Calculated properties

Task: estimate the revPBE result for Ta4AlC3 (space group P63/mmc).
Answer: elastic modulus C33 406 GPa, elastic modulus C44 135 GPa and elastic modulus C66 159 GPa

Q: What does HSE06 with spin-orbit coupling give for stibnite Sb2S3 (r2SCAN+rVV10 optimized structure)?
A: The calculated Eg is 1.76 eV.
When it is measured, the band gap is 1.7 eV (antimonite).